Q: What does DFT (r2SCAN) give for LaMnRuP2 [I-4m2]?
A: The lattice constant a is 3.994 Å, the lattice constant c is 10.62 Å, the density is 6.996 g/cm³, the mean distance to the nearest neighbour is 2.461 Å and the mean distance from La to its 22 nearest neighbours is 3.450 Å.

Task: estimate the DFT (PBEsol) result for ScZr2N3 [Immm] (remark: without LO-TO splitting).
Answer: highest zone-center phonon 542 cm-1

Task: estimate the DFT-LDA result for YHBrI [P63mc].
Answer: lowest optical phonon at the zone centre (negative if imaginary) 17.14 cm⁻¹

Task: estimate the DFT (PBEsol) result for In2Ti6O [P4/mmm].
Answer: elastic constant C33 154.5 GPa, elastic constant C44 75.93 GPa and Poisson's ratio (Hill average) 0.368

Q: What does SCAN give for Ti3NbC2N2 [P4mm] (on the lattice of Ti3VC2N2)?
A: The density of states within about 0.2 eV of the Fermi level is 0.345 states/eV per atom.

Task: estimate the optPBE-vdW result for Zr2Y [R-3m].
Answer: volume 25.9 Å³/atom

Q: What does SevenNet-0 (machine-learned potential) give for ZnNi4Sc [F-43m]?
A: The shear modulus (Hill average) is 46.24 GPa, the Young's modulus (Hill average) is 126.7 GPa, the elastic constant C11 is 202.2 GPa, the elastic constant C12 is 142.8 GPa, the elastic constant C44 is 62.15 GPa and the Poisson's ratio (Hill average) is 0.370.

Task: estimate the DFT (PBEsol) result for VNbN2 [Imm2] (remark: without LO-TO splitting).
Answer: highest zone-center phonon 662 cm-1

Task: estimate the r²SCANh result for MgV2O6 [C2/m] (-1.6% biaxial strain in the (010) plane).
Answer: theoretical band gap 4.01 eV

Task: estimate the AM05 result for AlCu2BSe4 [I-4].
Answer: volume 19.6 Å³/atom

Q: What does DFT (PBEsol) give for ordered Ga0.2Al0.8As [I-4m2]?
A: The theoretical band gap is 1.33 eV.

Q: What does DFT (r2SCAN) give for ZnMgBa6S8 [R32]?
A: The lowest optical phonon at the zone centre (negative if imaginary) is 58.06 cm⁻¹.

Q: What does DFT (r2SCAN) give for SnGeSi4 [P3m1] (uniaxial [0001] strain of -0.8%)?
A: The lowest optical phonon at the zone centre (negative if imaginary) is 42.19 cm⁻¹.

Q: What does PET-MAD-S 1.6 (machine-learned potential) give for SnOsVLi [F-43m]?
A: The lowest optical phonon at the zone centre (negative if imaginary) is 165.9 cm⁻¹, the mean lattice thermal conductivity at 300 K is 2.957 W/(m K) and the mean lattice thermal conductivity at 300 K with a single isotope of each element is 2.981 W/(m K).

Q: What does PET-OMat-S (machine-learned potential) give for HfV3Si2C2 [P3m1]?
A: The elastic constant C44 is 159.3 GPa, the Poisson's ratio (Hill average) is 0.236, the longitudinal speed of sound in a polycrystal is 7.011 km/s, the transverse speed of sound in a polycrystal is 4.123 km/s and the elastic Debye temperature is 588.0 K.

Q: What does HSE12s give for ordered CdS0.75Te0.25 [Cm]?
A: The theoretical smallest direct gap is 1.323 eV.